We ran PET-MAD-S 1.6 (machine-learned potential) on Se on the P site in MgHgSn2P4 in I-4 (1 in 16) and found that its substitution energy E_sub is -0.62 eV. We ran MACE-MPA-0 (machine-learned potential) on Br on the S site (site 1 of 2) in copper barium tin sulfide in P3_121 (1 in 12) and found that its substitution energy E_sub is -0.06 eV. We ran SG4 on Bi substituting for Sn (site 2 of 3) in Sn3GeSi6 in R3m (1 in 12) (remark: doubtful: it includes the strain energy of another functional's geometry) and found that its substitution energy E_sub is 0.95 eV. When Sb on the Bi site in MgIn8Bi6 in R-3 (1 in 12) is calculated with BEEF-vdW, the substitution energy E_sub is -0.10 eV. When Ge on the Sb site (site 2 of 2) in GaAlPSb in Pm (1 in 8) is calculated with MACE-MPA-0 (machine-learned potential), the substitution energy E_sub is 0.46 eV. We ran r2SCAN on Ge on the In site in indium(III) antimonide (1 in 16) (remark: doubtful) and found that its substitution energy E_sub is 1.13 eV. When Cd on the Ag site in NiAgCu2In2 in P3m1 (1 in 6) is calculated with LDA (remark: doubtful: it includes the strain energy of another functional's geometry), the substitution energy E_sub is 0.00 eV. We ran r2SCAN on As on the Ga site in chalcopyrite copper gallium telluride (1 in 8) and found that its substitution energy E_sub is 1.95 eV.